{"compound": "Zr5Sb3P", "space_group": "P63/mcm", "system": "neutral Sb vacancy, 36-atom cell", "method": "r2SCAN", "mean outward shift of the defect site's first shell of neighbours [Å]": -0.030, "largest shift of a host atom [Å]": 0.160}